First-principles data

compound  symmetry  method  remark  result
PdNi7  Fm-3m  HSE06  doubtful: the average over energy may be far from the value at the Fermi level itself, and can even change the other way  spin polarisation near the Fermi level -50.48 %
W3Mo3Al2  R32  LDA  -  density of states within about 0.2 eV of the Fermi level 0.451 states/eV per atom